formula & space group & theory & density of states within about 0.2 eV of the Fermi level [states/eV per atom] & Drude plasma energy (mean over directions) [eV] & resistivity times mean free path, ρλ (mean over directions) [10⁻¹⁶ Ω m²] \\
\hline
Ca4Au & Pm-3m, no. 221 & DFT (PBEsol) & 1.033 & 3.196 & 24.16 \\